Computed values

Ca₃Y₄Se₈ (C2/m) was studied in r2SCAN+rVV10, where its intraband plasma frequency equals 3.40 eV, its Fermi-surface rms average of v_F equals 7.03 ×10⁵ m/s, its ρλ equals 30.0 ×10⁻¹⁶ Ω m², its smallest intraband plasma frequency equals 3.15 eV, its maximum plasma frequency equals 3.58 eV and its product of resistivity and electron mean free path along the most favourable axis equals 27.9 ×10⁻¹⁶ Ω m². Within r2SCAN, Ca₆Zn₂Al (Immm) is found to have an intraband plasma frequency of 2.27 eV, a Fermi-surface rms average of v_F of 3.14 ×10⁵ m/s, a ρλ of 32.9 ×10⁻¹⁶ Ω m², a smallest intraband plasma frequency of 1.75 eV, a maximum plasma frequency of 2.67 eV and a product of resistivity and electron mean free path along the most favourable axis of 25.4 ×10⁻¹⁶ Ω m². Within r2SCAN, Li3La2AlSn4 (P-4m2) is found to have an intraband plasma frequency of 2.24 eV, a Fermi-surface rms average of v_F of 7.00 ×10⁵ m/s, a ρλ of 77.9 ×10⁻¹⁶ Ω m², a smallest intraband plasma frequency of 1.02 eV, a maximum plasma frequency of 2.65 eV and a product of resistivity and electron mean free path along the most favourable axis of 58.2 ×10⁻¹⁶ Ω m². CoZr₄S₈ (C2/m) was studied in r2SCAN, where its intraband plasma frequency equals 2.14 eV, its Fermi-surface rms average of v_F equals 3.33 ×10⁵ m/s, its ρλ equals 37.6 ×10⁻¹⁶ Ω m², its smallest intraband plasma frequency equals 1.07 eV, its maximum plasma frequency equals 2.54 eV and its product of resistivity and electron mean free path along the most favourable axis equals 27.8 ×10⁻¹⁶ Ω m². Within r2SCAN, HfTiCSb (P6̄m2) is found to have an intraband plasma frequency of 4.72 eV, a Fermi-surface rms average of v_F of 5.02 ×10⁵ m/s, a ρλ of 11.6 ×10⁻¹⁶ Ω m², a smallest intraband plasma frequency of 3.47 eV, a maximum plasma frequency of 5.23 eV and a product of resistivity and electron mean free path along the most favourable axis of 9.45 ×10⁻¹⁶ Ω m². LiBeB₁₄ (Imma) was studied in r2SCAN, where its intraband plasma frequency equals 2.33 eV, its Fermi-surface rms average of v_F equals 3.22 ×10⁵ m/s, its ρλ equals 31.0 ×10⁻¹⁶ Ω m², its smallest intraband plasma frequency equals 1.86 eV, its maximum plasma frequency equals 2.84 eV and its product of resistivity and electron mean free path along the most favourable axis equals 23.2 ×10⁻¹⁶ Ω m². Within r2SCAN, Cu₂Se₃ (Fdd2) is found to have an intraband plasma frequency of 2.72 eV, a Fermi-surface rms average of v_F of 4.17 ×10⁵ m/s, a ρλ of 30.1 ×10⁻¹⁶ Ω m², a smallest intraband plasma frequency of 1.60 eV, a maximum plasma frequency of 3.72 eV and a product of resistivity and electron mean free path along the most favourable axis of 18.2 ×10⁻¹⁶ Ω m². La₈RuRh₅ (I4̄) was studied in r2SCAN, where its intraband plasma frequency equals 1.96 eV, its Fermi-surface rms average of v_F equals 2.87 ×10⁵ m/s, its ρλ equals 41.0 ×10⁻¹⁶ Ω m², its smallest intraband plasma frequency equals 1.95 eV, its maximum plasma frequency equals 1.97 eV and its product of resistivity and electron mean free path along the most favourable axis equals 40.3 ×10⁻¹⁶ Ω m². Within r2SCAN, Cs₂Pt₃O₈ (C2/m) is found to have an intraband plasma frequency of 0.45 eV, a Fermi-surface rms average of v_F of 1.39 ×10⁵ m/s, a ρλ of 383 ×10⁻¹⁶ Ω m², a smallest intraband plasma frequency of 0.03 eV, a maximum plasma frequency of 0.75 eV and a product of resistivity and electron mean free path along the most favourable axis of 145 ×10⁻¹⁶ Ω m². Within r2SCAN, Ti₄AuAlN₂ (P6̄m2) is found to have an intraband plasma frequency of 2.68 eV, a Fermi-surface rms average of v_F of 2.67 ×10⁵ m/s, a ρλ of 21.1 ×10⁻¹⁶ Ω m², a smallest intraband plasma frequency of 2.23 eV, a maximum plasma frequency of 2.87 eV and a product of resistivity and electron mean free path along the most favourable axis of 19.4 ×10⁻¹⁶ Ω m². TiNbSi₂P₂ (P4mm) was studied in r2SCAN, where its intraband plasma frequency equals 3.63 eV, its Fermi-surface rms average of v_F equals 5.34 ×10⁵ m/s, its ρλ equals 20.7 ×10⁻¹⁶ Ω m², its smallest intraband plasma frequency equals 1.99 eV, its maximum plasma frequency equals 4.22 eV and its product of resistivity and electron mean free path along the most favourable axis equals 15.6 ×10⁻¹⁶ Ω m². Ag₃AuTe₂ (Ibam) was studied in r2SCAN+rVV10, where its intraband plasma frequency equals 0.85 eV, its Fermi-surface rms average of v_F equals 2.75 ×10⁵ m/s, its ρλ equals 249 ×10⁻¹⁶ Ω m², its smallest intraband plasma frequency equals 0.74 eV, its maximum plasma frequency equals 0.93 eV and its product of resistivity and electron mean free path along the most favourable axis equals 213 ×10⁻¹⁶ Ω m².